First-principles data

[r²SCAN0] orthorhombic Ti5Pt5Ge2Si3 (Imm2, orthorhombic): computed max. energy gap near E_F = 2.558 eV, computed HOMO-LUMO gap = 2.558 eV
[HISS] gamma-silver sulfide iodide: computed max. energy gap near E_F = 2.056 eV, computed HOMO-LUMO gap = 2.056 eV [measured: Ag3SI (β, Pm-3m): optical gap = 1.11 eV (298 K, annealed, photoacoustic spectroscopy)]
[r²SCAN+D3(BJ)-ATM] orthorhombic ordered InP0.75Sb0.25 (Pmm2, orthorhombic): computed max. energy gap near E_F = 0.335 eV, computed HOMO-LUMO gap = 0.335 eV
[r²SCAN] popovite (Cu5As2O10): computed max. energy gap near E_F = 0.662 eV, computed HOMO-LUMO gap = 0.662 eV
[r²SCANh] triclinic ZnIn2VO6 (P1, triclinic), selenium incorporated on the oxygen sublattice (Se_O) (site 3 of 6), 1/18 substitution: computed max. energy gap near E_F = 1.941 eV, computed HOMO-LUMO gap = 1.941 eV, net spin magnetisation per cell = 3 μB, largest atomic spin magnetic moment = 1.004 μB
[DD-PBE0] β-gallium selenide, boron incorporated on the gallium sublattice (B_Ga), 1/16 substitution: computed max. energy gap near E_F = 1.718 eV, computed HOMO-LUMO gap = 1.718 eV [measured: undoped GaSe (hexagonal, P63/mmc): band gap = 2.09 eV]
[HSE06] rhombohedral K3Ag3Sb2 (R-3m, rhombohedral): computed max. energy gap near E_F = 1.747 eV, computed HOMO-LUMO gap = 1.747 eV
[r²SCAN] rhombohedral Li2AgInCl6 (R3, rhombohedral), tin incorporated on the indium sublattice (Sn_In), 1/4 substitution: computed max. energy gap near E_F = 1.437 eV, computed HOMO-LUMO gap = 0.397 eV